Simulation summary

UFeSi in Pnma was studied in PBEsol, where its formation energy equals -0.48 eV per atom.